First-principles data

| compound | symmetry | system | functional | remark | largest magnetic moment on any atom after rigid separation by 2.6 Å [Bohr magnetons] | largest magnetic moment on any atom after rigid separation by 3.6 Å [Bohr magnetons] | max. atomic magnetic moment (rigid cleavage, fully separated) [Bohr magnetons] |
|---|---|---|---|---|---|---|---|
| hafnium mononitride (HfN) | Fm-3m | (111) cleavage, cleaved between atomic layers 1.31 Å apart, one surface N-terminated and the other Hf-terminated | DFT (r2SCAN) | r2SCAN probably overstates the clean faces' magnetism | 0.45 | 0.41 | 0.35 |